compound & symmetry & functional & result \\
\hline
TiWO5 & Pmn21 & r²SCAN & theoretical band gap Eg 1.19 eV \\
Ga3P2As & C2221 & GFN1-xTB (tight binding) & energy relative to the I-4m2 ordering -4.369 meV/atom \\